Co at the Rh Σ3 (112)[1-10] symmetric tilt GB (fcc), solute concentration at the boundary of 1 atom/0.71 nm²
functional: PBEsol
remark: the same calculation in r2SCAN missed its lab check
ΔE_seg for the most stable segregation site, bulk Rh substitutional reference (negative = attractive): -0.16 eV